Calculated properties

When Rh₂PdZn₄ [#139] is calculated with r2SCAN, the ħω_p is 4.26 eV, the Fermi velocity vF (rms) is 8.30 ×10⁵ m/s, the resistivity–mean free path product (ρλ) is 22.8 ×10⁻¹⁶ Ω m², the lowest free-carrier plasma energy is 3.64 eV, the maximum plasma energy ħω_p is 4.53 eV and the product of resistivity and electron mean free path along the most favourable axis is 20.4 ×10⁻¹⁶ Ω m². We ran r2SCAN on Ag₄GaAl₂ [#156] and found that its ħω_p is 6.37 eV, its Fermi velocity vF (rms) is 9.79 ×10⁵ m/s, its resistivity–mean free path product (ρλ) is 13.0 ×10⁻¹⁶ Ω m², its lowest free-carrier plasma energy is 5.69 eV, its maximum plasma energy ħω_p is 6.69 eV and its product of resistivity and electron mean free path along the most favourable axis is 11.3 ×10⁻¹⁶ Ω m². We ran r2SCAN on Y₃RhIn₃Ge₂ [#189] and found that its ħω_p is 2.76 eV, its Fermi velocity vF (rms) is 5.11 ×10⁵ m/s, its resistivity–mean free path product (ρλ) is 34.0 ×10⁻¹⁶ Ω m², its lowest free-carrier plasma energy is 2.64 eV, its maximum plasma energy ħω_p is 2.98 eV and its product of resistivity and electron mean free path along the most favourable axis is 26.2 ×10⁻¹⁶ Ω m². When La2Pt3InSn4 [P-4m2] is calculated with r2SCAN, the ħω_p is 4.27 eV, the Fermi velocity vF (rms) is 6.84 ×10⁵ m/s, the resistivity–mean free path product (ρλ) is 19.7 ×10⁻¹⁶ Ω m², the lowest free-carrier plasma energy is 2.86 eV, the maximum plasma energy ħω_p is 4.82 eV and the product of resistivity and electron mean free path along the most favourable axis is 15.9 ×10⁻¹⁶ Ω m².